DFT results

Within DFT (r2SCAN), Ti3Tc2Cd (space group P4/mmm) is found to have a theoretical density of 7.75 g cm⁻³, an energy above the convex hull of competing phases of -29 meV atom⁻¹, a cohesive energy per atom of 5.03 eV/atom and an electronic density of states at the Fermi level N(E<sub>F</sub>) of 0.68 per eV per atom.
Within r2SCAN, Reuss's bound at 300 K, HoIn (space group Pm-3m) is found to have a bulk modulus (Reuss bound) at 300 K calculated with r²SCAN of 60.1 GPa.
Ba<sub>3</sub>P<sub>4</sub> (space group Fdd2) was studied in the study of doping limits (r2SCAN+rVV10, against HSE06's band edges), where its n-type pinning energy below the CBM equals -0.56 eV and its p-type doping limit relative to the valence band maximum equals -0.28 eV.
Within r2SCAN+rVV10, Ca<sub>35</sub>WN<sub>12</sub>Te<sub>18</sub> (space group P1) is found to have a ΔH<sub>f</sub> of -1.50 eV/atom.